First-principles data

Task: estimate the HSE06 result for tetragonal Al2 Mg1 Se4 [I-42m].
Answer: calculated bandgap energy 3.1 eV